{"formula": "cubic Y3GaC", "sg": "Pm-3m, no. 221", "xc": "PET-MAD-S 1.6 (machine-learned potential)", "average volume per atom [Å³/atom]": 23}
{"formula": "rhombohedral VCoIrSi3", "sg": "R3m, no. 160", "case": "1:1 superlattice", "xc": "vdW-DF-cx", "mean density of states in a window of roughly ±0.4 eV centred on E_F [states/eV per atom]": 0.591}
{"formula": "orthorhombic Cu2AlGaS4", "sg": "P2221, no. 17", "case": "2:2 superlattice", "xc": "BEEF-vdW", "optical absorption threshold at 10 per micron [eV]": 2.143, "spectral reflectance at 589 nm [%]": 28.15, "index of refraction at 589 nm": 3.207, "extinction coefficient at 589 nm": 0.394, "index of refraction at 193 nm": 2.599, "extinction coefficient at 193 nm": 1.689}
{"formula": "tetragonal CoInSn", "sg": "P4/mbm, no. 127", "case": "1:1 superlattice", "xc": "r²SCAN", "Debye temperature Θ_D from the average sound velocity [K]": 307.9}
{"formula": "tetragonal Cu3Sn", "sg": "I4/mmm, no. 139", "measured": "Cu3Sn (ε): formation enthalpy -33 kJ/mol (298 K)", "xc": "vdW-DF3-opt1", "E_form [eV per atom]": 0.1}
{"formula": "TaNbWAl", "sg": "P4mm", "case": "1 + 1 superlattice", "xc": "LDA", "remark": "doubtful: it includes the strain energy of another functional's geometry", "E_form [eV per atom]": -0.1}
{"formula": "Ta2Ti2WRu3", "sg": "P4/mmm", "case": "4 + 4 superlattice", "xc": "PET-MAD-S 1.6 (machine-learned potential)", "elastic stiffness c44 [GPa]": 71.92, "Poisson's ratio (Hill)": 0.304, "v_L (polycrystal) [km s⁻¹]": 4.767, "v_t (polycrystal) [km s⁻¹]": 2.530, "Debye temperature Θ_D from the average sound velocity [K]": 337.2}
{"formula": "tetragonal BaMgBiH", "sg": "P4/nmm, no. 129", "xc": "PET-OMat-S (machine-learned potential)", "average volume per atom [Å³/atom]": 27}